Task: estimate the transition-state theory on ωB97M-V//r2SCAN+rVV10 result for MoO2Cl2 adsorbed on a full inhibitor layer of pinacolborane (bound by HBpin + H* → BC6H12O2* + H2; 2.7 per nm²) on amorphous Al2O3 with 7.2 OH per nm² (1.11 nm² cell) (remark: not checked against measurements; one patch of a glass that a learned potential made; the slab has a lower form; with estimated vibrations).
Answer: k$_{B}$ T² d ln k$_{des}$/dT for molecular desorption at 400 °C 0.52 eV, log10 of the rate coefficient for molecular desorption in s⁻¹ at 250 °C 11.4, log10 of the rate coefficient for molecular desorption in s⁻¹ at 400 °C 12.5 and log10 of the rate coefficient for molecular desorption in s⁻¹ at 550 °C 13.2

Task: estimate the r2SCAN+rVV10 result for the reaction O-H* + MoO2Cl2 → O-MoO2Cl* + HCl at a full inhibitor layer of (dimethylamino)dimethyl(octyl)silane (bound by SiMe2(nOct)(NMe2) + H* → SiC10H23* + C2H7N; 2.8 per nm²), less one molecule per cell, on OH-terminated amorphous SiO$_{2}$ (4.1 OH nm⁻²) (1.45 nm² cell) (remark: one patch of a glass that a learned potential made; the reference layer relaxed to a lower form; the slab has a lower form).
Answer: QTAIM charge of the reacting Mo atom at the transition state 2.57 e and QTAIM charge of the reacting Cl atom at the transition state -0.53 e

Task: estimate the transition-state theory on rev-vdW-DF2//r2SCAN+rVV10 result for the reaction Mo(CO)6 → MoC6O6* (in which the surface's O-H bond parts) on hydroxyl-covered ($\bar{1}$11) face of monoclinic-phase HfO$_{2}$ with 2.3 singly coordinated and 2.3 bridging OH species per nm² (1.31 nm² cell, gas at 10 Pa) (remark: this method missed its lab check on sticking probabilities).
Answer: k$_{B}$ T² d ln k/dT for the reaction from the adsorbed state at 250 °C 0.56 eV, base-10 logarithm of the unimolecular rate constant from the adsorbed state in s⁻¹ at 250 °C 6.4, log10 of the backward rate constant (s⁻¹) at 250 °C 7.0 and log10 of the one-way (forward) rate per site in s⁻¹ at 250 °C, with no reverse reaction -2.0

Q: What does optB88-vdW//r2SCAN+rVV10 give for the reaction [C2H3O2]* + CoCp(CO)2 → [C2H3O2]Co(C5H5)(CO)* + CO (CoCp(CO)2 = dicarbonyl(cyclopentadienyl)cobalt) at a full inhibitor layer of acetic acid (bound by AcOH → C2H3O2* + ½ H2; 7.6 per nm²) on bare Ru(0001) (1.57 nm² cell) (remark: not checked against measurements; its electronic state is in doubt)?
A: The TS energy relative to separated reactants is 1.71 eV and the ΔE‡ (from the adsorbed state) is 2.28 eV.

Q: What does rev-vdW-DF2//r2SCAN+rVV10 give for the reaction [C6H5N]H* + HfCl4 → [C6H5N]HfCl3* + HCl at a full inhibitor layer of aniline (bound by aniline → C6H6N* + ½ H2; 2.4 per nm²) on Ta(110) (clean surface) (1.23 nm² cell) (remark: not checked against measurements)?
A: The TS energy relative to separated reactants is 0.49 eV, the ΔE‡ (from the adsorbed state) is 1.26 eV and the overall energy change of reaction from isolated reactants to isolated products is -0.19 eV.

Q: What does rev-vdW-DF2//r2SCAN+rVV10 give for the reaction RuO4 → RuO3* + O* at a full inhibitor layer of methanesulfonic acid (bound by MeSO3H → CH3SO3* + ½ H2; 5.6 per nm²), less one molecule per cell, on clean TiN(100) surface (1.78 nm² cell) (remark: not checked against measurements)?
A: The final-state energy with products adsorbed, relative to reactants at infinite separation is -2.09 eV.

Q: What does transition-state theory on HSE06-D3(BJ)//r2SCAN+rVV10 give for the reaction MoO2(acac)* + H2 → MoHO2* + Hacac on amorphous Si3N4 with 4.3 NH2 and 4.3 NH per nm², carrying the product of N-H* + MoO2(acac)2 → N-MoO2(acac)* + Hacac (2.33 nm² cell, gas at 10 Pa) (remark: not checked against measurements; its edge-sharing tetrahedra may be unusually reactive; one patch of a glass that a learned potential made; the precursor's own reaction is doubtful; the reference surface relaxed to a lower form; the slab has a lower form)?
A: The k$_{B}$ T² d ln k/dT for the reaction from the adsorbed state at 250 °C is 1.40 eV, the base-10 logarithm of the unimolecular rate constant from the adsorbed state in s⁻¹ at 250 °C is -3.3, the log10 of the backward rate constant (s⁻¹) at 250 °C is 9.3 and the log10 of the probability of reaction per gas-surface collision at 250 °C is -15.8.

Task: estimate the transition-state theory on rev-vdW-DF2//r2SCAN+rVV10 result for the reaction O-[C3H9Si]* + Hf(NMe2)4 → O-Hf(NMe2)3* + [C3H9Si]NMe2 (Hf(NMe2)4 = tetrakis(dimethylamido)hafnium) at a full inhibitor layer of (dimethylamino)trimethylsilane (bound by SiMe3(NMe2) + H* → SiC3H9* + C2H7N; 3.3 per nm²) on Si$_{0.5}$Ge$_{0.5}$(100) with OH on each dimer's Si and H on its Ge, on alternate sides of the row (1.22 nm² cell, gas at 10 Pa) (remark: not checked against measurements; from a constrained structure, not a true saddle; one random arrangement of the alloy; with estimated vibrations).
Answer: k$_{B}$ T² d ln k/dT for the reaction from the adsorbed state at 250 °C 3.40 eV, base-10 logarithm of the unimolecular rate constant from the adsorbed state in s⁻¹ at 250 °C -24.0 and log10 of the probability of reaction per gas-surface collision at 250 °C -39.2

Task: estimate the transition-state theory on rev-vdW-DF2//r2SCAN+rVV10 result for tetrakis(dimethylamido)hafnium adsorbed on a full inhibitor layer of aniline (bound by aniline → C6H6N* + ½ H2; 3.7 per nm²) on Cu(110) (clean surface) (1.08 nm² cell, gas at 10 Pa) (remark: not checked against measurements; with estimated vibrations).
Answer: log10 of the equilibrium fractional coverage by the intact molecule at 250 °C, ignoring reactions -9.8

Q: What does ωB97M-V//r2SCAN+rVV10 give for the reaction MoOF3* + H2 → MoHOF2* + HF on monoclinic ZrO$_{2}$($\bar{1}$11) terminated by 4.5 bridging OH per nm² and carrying the product of the step O-H* + MoOF$_{4}$ → O-MoOF$_{3}$* + HF (1.33 nm² cell) (remark: not checked against measurements; the saddle may be that of another motion)?
A: The TS energy relative to separated reactants is 1.17 eV.

Task: estimate the transition-state theory on r2SCAN+rVV10 result for the reaction MoCp2H2 → C10H11Mo* + H* (by C-H scission; MoCp2H2 = bis(cyclopentadienyl)dihydridomolybdenum) at a full inhibitor layer of butanethiol (bound by BuSH → C4H9S* + ½ H2; 6.1 per nm²), less one molecule per cell, on W(110) (clean surface) (1.48 nm² cell, gas at 10 Pa) (remark: not checked against measurements; an unconfirmed saddle; the inhibitors move aside, over an unknown barrier; the reference layer relaxed to a lower form; with estimated vibrations).
Answer: k$_{B}$ T² d ln k/dT for the reaction from the adsorbed state at 250 °C 0.88 eV, base-10 logarithm of the Arrhenius A factor for reaction from the adsorbed precursor state in s⁻¹ at 250 °C 12.2, base-10 logarithm of the unimolecular rate constant from the adsorbed state in s⁻¹ at 250 °C 3.8, log10 of the backward rate constant (s⁻¹) at 250 °C 7.3 and log10 of the probability of reaction per gas-surface collision at 250 °C -8.9

Q: What does r2SCAN+rVV10 give for the reaction Mo(cht)(CO)3 → Mo(cht)(CO)2* + CO* (Mo(cht)(CO)3 = tricarbonyl(cycloheptatriene)molybdenum) at a full inhibitor layer of acetic acid (bound by AcOH → C2H3O* + O* + ½ H2; 3.9 per nm²), less one molecule per cell, on Mo(110) (clean surface) (1.54 nm² cell)?
A: The QTAIM charge of the reacting C atom at the transition state is -0.13 e.